According to PBEsol, Al substituting for Hg in Cs2HgF5 (P4/mmm) (1 in 4) has a DOS within ~0.4 eV of EF of 0.319 states/eV per atom.